- substitutional Br on the S site in freestanding 2H-MoS2 monolayer: rev-vdW-DF2 (remark: not checked against measurements) E_f (q = 0) vs. solid Br and α-S 1.82 eV
- single Fe atom adsorbed on a suspended 2H-WS2 monolayer: HSE (remark: a hybrid suits the metal reservoir poorly; not checked against measurements) E_f(q = 0), μ_Fe = μ(bcc Fe) 2.85 eV
- h-BN (monolayer, freestanding) with Sn_B and an adjacent H adatom: r2SCAN+rVV10 (remark: depends on the cell's size; a lower bound, as the guest's own compounds aren't counted; not checked against measurements) formation energy when neutral (B-rich, with Sn from α-Sn and H from H2 gas) 4.19 eV, formation energy when neutral (N-rich, with Sn from α-Sn and H from H2 gas) 1.50 eV
- substitutional Fe on the W site in freestanding 2H-WSe2 monolayer: r2SCAN+rVV10 (remark: a lower bound, as the guest's own compounds aren't counted; not checked against measurements) E_f (q = 0, W-rich, μ_Fe = μ(bcc Fe)) 2.67 eV, E_f (q = 0, Se-rich, μ_Fe = μ(bcc Fe)) 1.05 eV
- F_P in single-layer phosphorene without substrate: rev-vdW-DF2 (remark: not checked against measurements) formation energy when neutral (from F2 gas and black P) -1.73 eV, formation energy when neutral (with P from the monolayer itself and the rest from the elements) -1.62 eV
- N_O defect in a free-standing SnO monolayer: rev-vdW-DF2 (remark: not checked against measurements) formation energy when neutral (from N2 gas and O2 gas) 4.16 eV
- W_Si defect in a free-standing WSi2N4 monolayer: r2SCAN+rVV10 (remark: not checked against measurements) formation energy when neutral (from bcc W and diamond-structure Si) 5.30 eV
- Si_Se defect in a free-standing InSe monolayer: HSE (remark: a lower bound, as the guest's own compounds aren't counted; not checked against measurements) formation energy at q = 0 under indium-rich conditions with diamond-cubic silicon as the Si source 1.94 eV, formation energy at q = 0 under selenium-rich conditions with diamond-cubic silicon as the Si source 3.23 eV
- P on Mo's site in free-standing monolayer 2H-MoTe2: r2SCAN+rVV10 (remark: a lower bound, as the guest's own compounds aren't counted; not checked against measurements) neutral formation energy, Mo-rich, with P from black P 3.15 eV, neutral formation energy, Te-rich, with P from black P 2.49 eV
- Se on S's site in free-standing monolayer 1T-SnS2: rev-vdW-DF2 (remark: a lower bound, as the guest's own compounds aren't counted; not checked against measurements) defect formation energy in the neutral charge state, Sn-rich limit, elemental solid Se reference -0.38 eV, defect formation energy in the neutral charge state, S-rich limit, elemental solid Se reference 0.18 eV
- K adsorbed on free-standing monolayer 1T-PtSe2: HSE (remark: depends on the cell's size; a hybrid suits the metal reservoir poorly; not checked against measurements) E_f(q = 0), μ_K = μ(bcc K) -0.92 eV
- Cl_Se defect in a free-standing GaSe monolayer: rev-vdW-DF2 (remark: a lower bound, as the guest's own compounds aren't counted; not checked against measurements) neutral dopant formation energy in Ga-rich conditions with Cl2(g) as the Cl reference -0.37 eV, neutral dopant formation energy in Se-rich conditions with Cl2(g) as the Cl reference 0.68 eV